DFT results

Pm-3m HfIr3(111) on R-3m KLaTe2(0001); r²SCAN+rVV10 with HSE06 band edges (remark: this method failed a lab check: a barrier's change between two metals on one substrate); electron barrier 1.99 eV; hole barrier -0.0335 eV
Cu$_2$SnTe$_3$(010) (Imm2)/PrOBr(001) (P4/nmm) Schottky contact; r²SCAN+rVV10 with HSE06 band edges (remark: this method failed a lab check: a barrier's change between two metals on one substrate; 4f levels left out); electron barrier 2.13 eV; hole barrier 3.25 eV